DFT results

ordered K0.5Li0.5I (I-42d) was studied in r2SCAN+rVV10, where its density ρ equals 3.39 g/cm^3, its energy above the convex hull of competing phases equals 47 meV/atom and its cohesive energy equals 2.85 eV per atom.
CuMgI3 (C222) was studied in r2SCAN+rVV10, where its density ρ equals 4.58 g/cm^3, its energy above the convex hull of competing phases equals 63 meV/atom and its cohesive energy equals 2.81 eV per atom.